First-principles data

r2SCAN run on Cu6Zn (R-3), Cd substituting for Zn, 1 in 4 finished: density of states within about 0.4 eV of the Fermi level = 0.289 states/eV per atom
HSE06 run on C40 TaSi2 (#181), rhenium replacing tantalum (Re_Ta), substitution level 1/18 finished: density of states within about 0.4 eV of the Fermi level = 0.237 states/eV per atom
r2SCAN run on Nb2TiC3 (#12), neutral niobium-site vacancy (V_Nb) (site 3 of 3), cell size N_atoms = 36 finished: density of states within about 0.4 eV of the Fermi level = 0.269 states/eV per atom
PBEsol run on Sr4Zn2AlSi5 (#187), neutral silicon-site vacancy (V_Si) (site 2 of 4), cell size N_atoms = 36 finished: density of states within about 0.4 eV of the Fermi level = 0.360 states/eV per atom
PBEsol run on Ca3Ni2Ga3 (#11), scandium replacing calcium (Sc_Ca) (9-fold site), substitution level 1/12 finished: density of states within about 0.4 eV of the Fermi level = 0.661 states/eV per atom
PBEsol run on UIrSn (#189) finished: density of states within about 0.4 eV of the Fermi level = 1.860 states/eV per atom, spin polarisation near the Fermi level = 77.61 %, largest spin moment on one atom = 1.855 μB
r2SCAN run on Sn8Ge7Si (P1), As substituting for Sn (site 3 of 8), 1 in 16 finished: density of states within about 0.4 eV of the Fermi level = 0.167 states/eV per atom
MS-PBEl run on Au5CuBi (P4/mmm), Ge substituting for Bi, 1 in 4 finished: density of states within about 0.4 eV of the Fermi level = 0.356 states/eV per atom
rMS-RPBEl run on Pd3Bi (#51), silicon replacing bismuth (Si_Bi) (site 2 of 2), substitution level 1/8 finished: density of states within about 0.4 eV of the Fermi level = 0.586 states/eV per atom
HSEsol run on Ti4BN2 (#63) finished: density of states within about 0.4 eV of the Fermi level = 0.306 states/eV per atom
vdW-DF2 run on Mg3AuN (#221) finished: density of states within about 0.4 eV of the Fermi level = 0.327 states/eV per atom
r2SCAN run on CuIn4 (#12), neutral copper-site vacancy (V_Cu), cell size N_atoms = 30 finished: density of states within about 0.4 eV of the Fermi level = 0.394 states/eV per atom